First-principles data

When a Si atom (in Cl3Si; bonded to 3 Cl, and to O of the surface) of the adsorbed product of the step O-SiMe3* + SiCl4 → O-SiCl3* + SiMe3Cl (earlier: SiMe3(NMe2) binds at O-H and loses NMe2 as HNMe2) on α-cristobalite SiO2(101) with 4.9 single silanols per nm² (coverage 0.61 per nm²) is calculated with r²SCAN+rVV10 (remark: the product may have lower forms), the smallest bonded Si–Cl distance is 2.02 Å, the length of the longest silicon–chlorine bond is 2.03 Å, the adsorbate–substrate bond distance d(Si–O) is 1.60 Å and the z − z(top heavy atom of the adsorbate-free surface) is 1.2 Å.
We ran r²SCAN+rVV10 on a Si atom (bonded to 4 Cl, and to N of the surface) of intact adsorbed SiCl4 on β-Si3N4(0001) with 6.0 NH2 and 6.0 NH per nm² (coverage 0.67 per nm²) and found that its smallest bonded Si–Cl distance is 2.07 Å, its length of the longest silicon–chlorine bond is 2.23 Å, its adsorbate–substrate bond distance d(Si–N) is 1.84 Å and its z − z(top heavy atom of the adsorbate-free surface) is 1.8 Å.
We ran r²SCAN+rVV10 on a Si atom (in Cl2Si; bonded to 2 Cl, and to O and Ir of the surface) of reacted Si2Cl6 (split into Cl2Si (on Ir and O), Cl3OSi (with O from the slab, on Ir) and Cl (on Ir)) on Ir(111) with one fcc-bound O atom per four top-layer Ir atoms (2×2 periodicity) (surface coverage 0.98 nm⁻²) (remark: other products may be lower) and found that its smallest bonded Si–Cl distance is 2.04 Å, its length of the longest silicon–chlorine bond is 2.20 Å, its adsorbate–substrate bond distance d(Si–O) is 1.65 Å, its adsorbate–substrate bond distance d(Si–Ir) is 2.30 Å and its z − z(top heavy atom of the adsorbate-free surface) is 1.1 Å.
We ran r²SCAN+rVV10 on a Si atom (in Cl2Si; bonded to 2 Cl, and to 2 Si of the surface) of reacted SiCl2 (inserted into a surface Si-Si bond) on Si(100)-(2×1), with one H on each dimer atom (coverage 0.85 per nm²) (remark: other products may be lower) and found that its smallest bonded Si–Cl distance is 2.06 Å, its length of the longest silicon–chlorine bond is 2.09 Å, its shortest bond length Si-Si (to the surface) is 2.25 Å, its longest bond length Si-Si (to the surface) is 2.36 Å and its z − z(top heavy atom of the adsorbate-free surface) is 1.0 Å.